Computed values

Crystal; Space group; Method; N(E) within ~0.2 eV of EF [states/eV per atom]
HfZr2C2N; P3m1; DFT (LDA); 0.173